First-principles data

1. SnAuTi4C2 (P-6m2), in the unit cell of V4AuSnC2: DFT-HSE06 theoretical band gap 0.0 eV
2. Al2Ru (Fddd), biaxial ε∥ = +1%, (100) plane: rev-vdW-DF2 (remark: without LO-TO splitting) highest-frequency Γ mode without LO–TO splitting 447 cm^-1
3. ordered PdIn0.5Al0.5 (P4/mmm): DFT-PBEsol elastic stiffness coefficient c33 188.1 GPa, elastic stiffness coefficient c44 59.92 GPa, Drude ħω_p (rms average over x, y and z) 7.281 eV, basal-plane Drude plasma energy ħω_p 7.572 eV, intraband plasma frequency ωp (E ∥ c) 6.663 eV, product of resistivity and electron mean free path, averaged over directions 9.451 10⁻¹⁶ Ω m²
4. Sn2ZrS4Se2 (P3m1), at 3 GPa: rVV10 volume per atom 23 Å³ per atom
5. Zn3Ba2Si (P-6m2): DFT-HSE06 formation energy from the elements -0.3 eV atom⁻¹
6. B4PAs2Sb (R3m): MS0 theoretical minimum direct band gap 2.212 eV
7. Fe7Pt2 (P-31m): TM density of states N(E) averaged over approximately EF ± 0.2 eV 0.646 states/eV per atom, spin polarization near EF -51.60 %, largest on-site spin moment 2.746 μB
8. GaBaSi (P-6m2), in the unit cell of BaCuSi: DFT-r2SCAN density of states N(E) averaged over approximately EF ± 0.2 eV 0.413 states/eV per atom, mean Fermi speed 5.047 10⁵ m/s, Drude ħω_p (rms average over x, y and z) 3.559 eV, basal-plane Drude plasma energy ħω_p 4.064 eV, intraband plasma frequency ωp (E ∥ c) 2.233 eV, product of resistivity and electron mean free path, averaged over directions 22.06 10⁻¹⁶ Ω m²
9. Ga2InSb3 (I-4m2): SG4 theoretical band gap 0.0 eV
10. MgSeO4 (I-4), (001) in-plane biaxial strain of +1.5%, no out-of-plane cell relaxation: DFT-r2SCAN ΔE vs. the undeformed cell 0.697 meV/atom, direction-averaged in-plane stress σip (positive for tension) 0.396 GPa
11. Ag3CuGe2S4Te2 (P1): DFT-r2SCAN mh* (harmonic average over directions) 0.214 m_0, maximum zone-centre vibrational frequency of the computational cell 398.0 cm^-1, enthalpy of mixing ΔH_mix from the Imm2 end members Ag2GeS2Te and Cu2GeS2Te 0.599 meV/atom
12. PdNbSi (P6_3/mmc): DFT-HSE06 lowest q = 0 optical phonon frequency ν_opt (minus sign if imaginary) -93.86 cm^-1